Mg₂CdZn₃O₆ (space group Pmmm) | GGA-PBEsol | mean separation ⟨d⟩ between cadmium and its 6 closest neighbors 2.265 angstrom
Mg10ZnCdO12 (space group P-1) | GGA-PBE | mean separation ⟨d⟩ between cadmium and its 6 closest neighbors 2.271 angstrom
CaCd₃C₄O₁₂ (space group P1̄) | r²SCAN | mean separation ⟨d⟩ between cadmium and its 6 closest neighbors 2.315 angstrom
Cd5ZnO6 (space group C2/m) | GGA-PBE | mean separation ⟨d⟩ between cadmium and its 6 closest neighbors 2.370 angstrom